Computed values

stannite Cu2HgSnTe4
functional: r2SCAN+rVV10
G-modulus: 20 GPa
Young's modulus E: 54 GPa

RbTlO2 (space group R-3m)
functional: r2SCAN
G-modulus: 29 GPa
Young's modulus E: 77 GPa

Sc4Ti3O12 (space group P-1)
functional: r2SCAN
G-modulus: 84 GPa
Young's modulus E: 220 GPa

beta-PbO (space group Pbcm)
functional: r2SCAN+rVV10
G-modulus: 15 GPa
Young's modulus E: 38 GPa